Computed values

C28H18Eu2N4O16S2 in P-1 was studied in r2SCAN+rVV10, where its Pugh ratio (K/G) equals 2.33, its P-wave velocity V_P equals 4.27 km/s, its shear sound velocity equals 2.23 km/s, its average elastic wave velocity v_m equals 2.50 km/s, its Θ_D equals 345 K and its minimum lattice thermal conductivity κ_min equals 1.0 W/(m K). orthorhombic LaMgTe2 in Amm2 was studied in r2SCAN+rVV10 (remark: metallic, and in good metals electrons carry most of the heat), where its Pugh ratio (K/G) equals 1.82, its P-wave velocity V_P equals 3.73 km/s, its shear sound velocity equals 2.10 km/s, its average elastic wave velocity v_m equals 2.34 km/s, its Θ_D equals 223 K and its minimum lattice thermal conductivity κ_min equals 0.45 W/(m K).